First-principles data

α-Ga2O3 in R-3c, Ge substituting for O, 1 in 24 / mBEEF (remark: doubtful: it includes the strain energy of another functional's geometry) / substitution energy E_sub 8.14 eV